Calculated properties

Task: estimate the HISS result for an iron atom occupying a cobalt lattice site (6-fold site) in Zr4Co7Ge6 (space group Im-3m) (1 in 14).
Answer: electronic DOS in a window of about ±0.4 eV centered on the Fermi energy 0.387 states/eV per atom